Computed values

According to ωB97M-V//r²SCAN+rVV10, the reaction Al* + 3 F* + 3 SiCl4(g) → Al vacancy + AlCl3(g) + 3 SiFCl3(g) at a top Al atom (originally bonded to 5 F) on five-coordinate site of α-AlF$_{3}$(01$\bar{1}$2) (cell area 1.92 nm²) (remark: r2SCAN+rVV10 missed its lab check on which materials etch) has an overall reaction energy per atom removed of 4.55 eV.